Formula, Symmetry, Case, experiment, Functional, Remark, Result
Co₂PtNi₃ intermetallic, P3m1, -, -, OFR2, doubtful: it includes the strain energy of another functional's geometry, formation energy from the elements 0.06 eV/atom
Ba₂Ag₂In intermetallic, Immm, -, -, PET-MAD-S 1.6 (machine-learned potential), -, bulk modulus B0 31 GPa
lanthanum cerium copper silicide (LaCeCu₂Si₂), P3̄m1, "superlattice, 1/1 stacking", -, MACE-MPA-0 (machine-learned potential), -, Debye temperature (elastic) 288.5 K
Bi2 Cu1 Fe3 Sb2 Te4, Pm, "superlattice, 1/1 stacking", -, r2SCAN meta-GGA, not the ground state, density of states within about 0.4 eV of the Fermi energy 0.438 states/eV per atom; spin polarization around the Fermi energy -68.87 %; largest atomic spin magnetic moment 2.968 μB
tungsten boride (W₂B), I4/mcm, -, "band gap = 0 eV (a metal, no gap)", HSE06 hybrid DFT, -, calculated E_gap 0.00 eV
zirconium tin oxide (ZrSnO₄), P4̄2₁m, "superlattice, 2/2 stacking", -, HSE06 hybrid DFT, -, crystal density 6.092 g cm⁻³; average nearest-neighbor distance 2.070 Å; a-axis lattice constant 4.808 Å; unit-cell parameter c 6.460 Å; avg. distance from Sn to its 6 NNs 2.070 Å; avg. distance from Zr to its 6 NNs 2.099 Å
barium zinc bismuth hydride (BaZnBiH), P3m1, -, -, DFT (PBEsol), -, conduction-band effective mass 0.04 mₑ
V2Ru2CoNiPt2, Pmmm, 1 + 1 superlattice, -, TM, -, density of states within about 0.4 eV of the Fermi energy 0.892 states/eV per atom
Mn2CoIrPt4, P4/mmm, 2 + 2 superlattice, -, r2SCAN meta-GGA, not the ground state, density of states within about 0.4 eV of the Fermi energy 0.692 states/eV per atom; spin polarization around the Fermi energy 8.42 %; largest atomic spin magnetic moment 4.017 μB
Al1 As1 H1 Rb1, R3m, -, -, WC, -, calculated E_gap 2.10 eV
HgAs2, P63/mmc, -, -, DFT (PBEsol), -, volume 23.2 Å³ per atom
Mo₄IrRhCo₂ intermetallic, P4/nmm, "superlattice, 2/2 stacking", -, r2SCAN meta-GGA, -, formation energy from the elements -0.03 eV/atom
Mg₂CoZn₃ intermetallic, R3̄m, -, -, r2SCAN meta-GGA, -, formation energy from the elements -0.11 eV/atom
S1 Se1 Ti2, P3̄m1, "superlattice, 2/2 stacking", -, HSE06 hybrid DFT, -, calculated E_gap 0.00 eV
HfTiIr₂ intermetallic, P4/mmm, "superlattice, 1/1 stacking", -, vdW-DF3-opt1, -, density of states within about 0.4 eV of the Fermi energy 0.905 states/eV per atom
Al2Te3, I41md, -, -, TPSS, -, conduction-band effective mass 0.40 mₑ